DFT results

* AlInSc₂N₄ (P2/m), +2.4% strain applied along the [100] axis: r2SCAN longest In–neighbour distance in the first coordination sphere 2.305 angstrom, mean transverse normal strain -0.535 %
* Ga₂In₃P₃As₂ (Imm2), (001) biaxial strain, ε = +2%: HSE06 longest In–neighbour distance in the first coordination sphere 2.624 angstrom, out-of-plane strain ε⊥ for the (001) orientation -1.968 %
* Ga₂InAl₂As₅ (Cm), (010) biaxial strain, ε = -2.4%: HSE06 longest In–neighbour distance in the first coordination sphere 2.591 angstrom, out-of-plane strain ε⊥ for the (010) orientation 1.535 %
* AgZn3InS5 (P1), at 2 GPa: r2SCAN longest In–neighbour distance in the first coordination sphere 2.492 angstrom, volumetric change -2.644 %
* Ga₂In₂AsP₂Sb (P2), (100) biaxial strain, ε = +2%: r2SCAN longest In–neighbour distance in the first coordination sphere 2.748 angstrom, out-of-plane strain ε⊥ for the (100) orientation -1.994 %
* InAlSi₂S₆ (Cm), +2.4% strain applied along the [100] axis: r²SCAN+D3(BJ) longest In–neighbour distance in the first coordination sphere 3.041 angstrom, mean transverse normal strain -0.804 %
* In₄P₃Sb (Amm2), (100) biaxial strain, ε = +0.75%: r2SCAN longest In–neighbour distance in the first coordination sphere 2.772 angstrom, out-of-plane strain ε⊥ for the (100) orientation -0.495 %
* wolframite-type VInO₄, (100) biaxial strain, ε = -1.5%: r2SCAN longest In–neighbour distance in the first coordination sphere 2.293 angstrom, out-of-plane strain ε⊥ for the (100) orientation 1.406 %
* Rb2KInBr4 (P2/m), +1% uniaxial strain along [001]: r2SCAN longest In–neighbour distance in the first coordination sphere 3.354 angstrom, mean transverse normal strain -0.372 %
* YInO3 (Pnma), +0.8% biaxial strain in the (010) plane: r2SCAN longest In–neighbour distance in the first coordination sphere 2.196 angstrom, out-of-plane strain ε⊥ for the (010) orientation -1.091 %
* Al₄InSb₅ (Imm2): r2SCAN longest In–neighbour distance in the first coordination sphere 2.826 angstrom
* In₂TlCsI₄ (P2/m), +1% strain applied along the [010] axis: r2SCAN longest In–neighbour distance in the first coordination sphere 3.602 angstrom, mean transverse normal strain -0.400 %
* RbTlIn2Cl4 (P2/m), +1.2% biaxial strain in the (010) plane: r2SCAN longest In–neighbour distance in the first coordination sphere 3.262 angstrom, out-of-plane strain ε⊥ for the (010) orientation -1.384 %
* AlIn₃NSb₃ (Amm2): r2SCAN longest In–neighbour distance in the first coordination sphere 2.393 angstrom
* Al₃InN₃As (Pm), at 16 GPa: r2SCAN longest In–neighbour distance in the first coordination sphere 2.448 angstrom, volumetric change -9.057 %
* Ga₂InN₃ (Imm2), (100) biaxial strain, ε = +2%: PBEsol longest In–neighbour distance in the first coordination sphere 2.183 angstrom, out-of-plane strain ε⊥ for the (100) orientation -1.167 %
* AlGa₃InAs₂Sb₃ (Cm), at 6 GPa: HSE06 longest In–neighbour distance in the first coordination sphere 2.721 angstrom, volumetric change -8.258 %
* GaIn₄PAs₄ (Imm2), -1.6% strain applied along the [010] axis: r2SCAN longest In–neighbour distance in the first coordination sphere 2.629 angstrom, mean transverse normal strain 0.419 %
* GaIn₃Y₄Se₂ (Pm), +2.4% strain applied along the [010] axis: r2SCAN longest In–neighbour distance in the first coordination sphere 2.736 angstrom, mean transverse normal strain -0.783 %
* AlIn₄PAs₄ (Imm2), at 4.5 GPa: HSE06 longest In–neighbour distance in the first coordination sphere 2.583 angstrom, volumetric change -5.987 %
* InGa₂AsSb₂ (Imm2), +4.5% strain applied along the [001] axis: r2SCAN longest In–neighbour distance in the first coordination sphere 2.816 angstrom, mean transverse normal strain -1.318 %
* Ba2In2O5 (Ima2), +1% biaxial strain in the (001) plane: r2SCAN longest In–neighbour distance in the first coordination sphere 2.347 angstrom, out-of-plane strain ε⊥ for the (001) orientation -0.818 %
* In2O3 (C2/m), +1.5% uniaxial strain along [100]: HSE06 longest In–neighbour distance in the first coordination sphere 2.534 angstrom, mean transverse normal strain -0.520 %
* In2BNP2 (Cm), -2.25% uniaxial strain along [001]: r2SCAN longest In–neighbour distance in the first coordination sphere 2.211 angstrom, mean transverse normal strain 0.794 %
* Al₂InN₃ (Imm2): r2SCAN longest In–neighbour distance in the first coordination sphere 2.172 angstrom
* In₂AlPd₉ (Immm), (001) biaxial strain, ε = +1.6%: r2SCAN longest In–neighbour distance in the first coordination sphere 2.888 angstrom, out-of-plane strain ε⊥ for the (001) orientation -2.163 %
* InAl3AsSb3 (Cm), +1% biaxial strain in the (001) plane: HSE06 longest In–neighbour distance in the first coordination sphere 2.821 angstrom, out-of-plane strain ε⊥ for the (001) orientation -0.785 %